Simulation summary

Mg$_2$BN$_2$I (C2/c); B3LYP; calculated band gap 4.89 eV
ordered Sc$_{0.5}$In$_{0.25}$Al$_{0.25}$N (P4mm), +0.75% biaxial strain in the (001) plane; HSE06; calculated minimum direct energy gap 1.487 eV; E$_{strained}$ − E$_{unstrained}$ 1.255 meV atom⁻¹; average in-plane stress (tensile positive) 2.676 GPa
titanium platinum telluride Ti$_6$PtTe$_2$ (P$\bar{6}$2m); SCAN; V/N 17.8 A^3/atom
Ca-Mg-Al compound Ca$_3$Mg$_2$Al (P4/mmm); PET-MAD-S 1.6 (machine-learned potential); C44 33.54 GPa; VRH Poisson's ratio 0.245; longitudinal acoustic velocity (polycrystalline average) 5.332 km s⁻¹; polycrystalline transverse sound velocity 3.100 km s⁻¹; Debye temperature from elastic constants 331.1 K